First-principles data

| Crystal | System | Theory | Remark | Result |
|---|---|---|---|---|
| a-Al2O3 with a surface OH coverage of 7.2 per nm² | reaction [C3H7O]* + Mo(CO)6 → [C3H7O]Mo(CO)5* + CO at a full inhibitor layer of isopropanol (bound by iPrOH + OH* → C3H7O* + H2O; 3.6 per nm²), lateral cell area: 1.11 nm² | HSE06-D3(BJ)//r2SCAN+rVV10 | not checked against measurements; one patch of a glass that a learned potential made; the slab has a lower form | apparent barrier (transition state vs. separated reactants) 1.27 eV; ETS − EIS, with the adsorbed state as initial state (IS) 1.75 eV; reaction energy before product desorption, relative to the separated reactants 1.02 eV; net reaction energy with reactants and products at infinite separation 1.04 eV |
| CH3CH* → CH2CH* + H* on Al/Sc-terminated Al3Sc(111) | - | harmonic transition-state theory on rev-vdW-DF2 | this method missed its lab check on barriers | log10(kf/s⁻¹) at 200 °C 3.3; log10(kf/s⁻¹) at 300 °C 5.0; log10(kf/s⁻¹) at 400 °C 6.2; log10 of the reverse rate constant in s⁻¹ at 300 °C, per site at unit coverages 8.4 |